{"formula": "C4H12GaNO", "sg": "P21/c", "xc": "r2SCAN+rVV10", "mean Bader atomic volume of nitrogen [Å3]": 8.0, "mean Bader atomic volume of hydrogen [Å3]": 6.8, "mean Bader atomic volume of gallium [Å3]": 11.6, "mean Bader atomic volume of carbon [Å3]": 11.2, "mean Bader atomic volume of oxygen [Å3]": 14.6}